First-principles data

Cu3V2Sb4 (space group P6_3/mmc) by r2SCAN -> mean Bader basin volume (V) 11.1 Å³, mean Bader basin volume (Cu) 14.1 Å³, mean Bader basin volume (Sb) 25.8 Å³
AgCo4Zr (space group F-43m) by r2SCAN -> mean Bader basin volume (Zr) 13.1 Å³, mean Bader basin volume (Co) 12.7 Å³, mean Bader basin volume (Ag) 16.9 Å³